{"compound": "rhombohedral LaAlO3", "system": "Ar interstitial migration, q = 0", "method": "DFT (r2SCAN)", "3D migration barrier [eV]": 0.98}